Simulation summary

When a neutral W-on-Ta antisite in monoclinic Mo2WTa2Si3 (C2/c, No. 15) (simulation box of 32 atoms) is calculated with r2SCAN+D3(BJ)+SOC, the average DOS within approximately ±0.4 eV of the Fermi level is 0.470 states/eV per atom.
When tetragonal Zn2Pd9Ta (P4/mmm, No. 123) is calculated with HSEsol, the average DOS within approximately ±0.4 eV of the Fermi level is 0.498 states/eV per atom.
We ran r2SCAN meta-GGA on Pt at the Nb position (12-fold site) in tetragonal Nb5Se4 (I4/m, No. 87) (with 20% platinum) and found that its average DOS within approximately ±0.4 eV of the Fermi level is 0.528 states/eV per atom.
When Sb at the S position (site 4 of 4) in trigonal Sn3VS4Te4 (P3m1, No. 156) (site fraction 1/12) is calculated with optB86b-vdW (remark: doubtful: the cells may differ in a second way, such as a distortion that only some of them made, so their differences needn't come from the stated change), the average DOS within approximately ±0.4 eV of the Fermi level is 0.640 states/eV per atom, the spin polarization near E_F is 20.45 %, the net magnetic moment of the simulation cell (spin only) is 3.65 Bohr magnetons and the largest local magnetic moment (spin contribution) is 1.356 Bohr magnetons.
We ran r2SCAN meta-GGA on triclinic Al9Pt3Ir3W2Mo7 (P1, No. 1) and found that its average DOS within approximately ±0.4 eV of the Fermi level is 0.720 states/eV per atom and its enthalpy of mixing ΔH_mix from the P3 end members Mo3IrPtAl3 and W3IrPtAl3 is 0.302 meV per atom.
We ran M11-L on Cu at the Si position in tetragonal Al4PtSi (P4/mmm, No. 123) (site fraction 1/4) and found that its average DOS within approximately ±0.4 eV of the Fermi level is 0.268 states/eV per atom.
When hexagonal Co3Ru3W2 (P-6m2, No. 187) is calculated with DFT (PBEsol), the average DOS within approximately ±0.4 eV of the Fermi level is 0.931 states/eV per atom.
When Nb substituting for Hf in Hf2MnPd9 (P4/mmm) (1 in 4) is calculated with r2SCAN meta-GGA, the average DOS within approximately ±0.4 eV of the Fermi level is 0.334 states/eV per atom, the spin polarization near E_F is 8.38 %, the net magnetic moment of the simulation cell (spin only) is 9.075 Bohr magnetons and the largest local magnetic moment (spin contribution) is 4.370 Bohr magnetons.
When MgRh2Zn3Si2 (P3m1) is calculated with DFT-LDA, the average DOS within approximately ±0.4 eV of the Fermi level is 0.208 states/eV per atom.
When a neutral Te interstitial in Y8Ge5Te (I-4) (28-atom cell) is calculated with r2SCAN+SOC, the average DOS within approximately ±0.4 eV of the Fermi level is 0.592 states/eV per atom.
We ran TM on O at the N position in tetragonal InSc2MgN (P4/mmm, No. 123) (site fraction 1/8) and found that its average DOS within approximately ±0.4 eV of the Fermi level is 0.249 states/eV per atom.
We ran r2SCAN+SOC on neutral interstitial Sc in trigonal Bi2PtSc6 (P31m, No. 157) (simulation box of 27 atoms) and found that its average DOS within approximately ±0.4 eV of the Fermi level is 0.887 states/eV per atom.